Computed values

According to r²SCAN+D3(BJ), tetragonal aluminum niobium oxide (AlNbO4) [#119] (Imm2 before geometry optimization) has an energy per atom referenced to the I-4m2 structure of 0.00 meV per atom.